V2ZrTiSi4 in Pm, No. 6 | r²SCAN | density 4.998 g/cm³ | mean distance to the nearest neighbour 2.467 Å | lattice constant a 4.976 Å | lattice constant b 3.666 Å | lattice constant c 6.436 Å | β of the conventional cell 90.79 °